## aluminium oxide (Al$_2$O$_3$) [Pna2$_1$, no. 33], +2.4% biaxial strain in the (010) plane
PET-OMat-S (machine-learned potential) results
energy relative to the unstrained cell: 11.62 meV/atom
mean in-plane stress, positive in tension: 7.965 GPa

## hafnium silicon selenide (HfSiSe) [P4/nmm, no. 129], +2% biaxial strain in the (001) plane, other dimensions held
r2SCAN results
remark: doubtful
energy relative to the unstrained cell: 13.43 meV/atom